Computed values

Crystal	Symmetry	Case	Functional	E_strained − E_unstrained [meV per atom]	Uniaxial tensile stress (negative in compression) [GPa]
PbSnTe2	R3m	-1.2% uniaxial strain along [1-100]	r²SCAN+rVV10	0.607	-0.469